r2SCAN+rVV10 run on Si(100)-(2×1):H with one H per dimer atom, etch step (*Si)SiBr3 → *SiBr + SiBr2(g) (SiBr2 leaving; once the site has reacted with 2 HBr), computational cell spanning 1.18 nm² in the surface plane (remark: may include the relief of strain in an etched pit) finished: zero-point correction to the reaction energy (to the separated products) = -0.05 eV
r2SCAN+rVV10 run on hydrogen-passivated (2×1) reconstruction of the silicon (001) surface, outside the reaction site, reaction SiH2Cl* + H* → SiH2* + HCl(g) (elimination from an adsorbed fragment; the group's Cl leaves with the other site's H) at the two atoms of one dimer (Ge-SiH2Cl and Ge-H), cell cross-section 2.36 nm² parallel to the surface (remark: the path's product lies well above the lowest) finished: zero-point correction to the reaction energy (to the separated products) = -0.08 eV